{"formula": "diamond cubic Si", "sg": "Fd-3m", "case": "Mg on Si's site, charge -1, spin 1/2, about C3v symmetry, nucleus: Si with 4 Si at 2.32 to 2.36 Å, 2.32 Å from the atom with the most spin, mean of 3 alike", "xc": "DFT-HSE06", "remark": "rough, as it's sensitive to the k-mesh; the isotropic part lacks core polarization", "principal ²⁹Si hyperfine value (smallest in size) [MHz]": 1.27, "principal ²⁹Si hyperfine value (middle in size) [MHz]": 7.41, "principal ²⁹Si hyperfine value (largest in size) [MHz]": 8.97}